Computed values

Ag1 Ge1 Ru2 in P1
functional: r2SCAN meta-GGA
signed distance to the hull of all other phases (positive above): 72 meV atom⁻¹
N(EF): 0.43 per eV per atom

B6 C8 Mg3 in P63
functional: r2SCAN meta-GGA
average volume per atom: 10 Å3/atom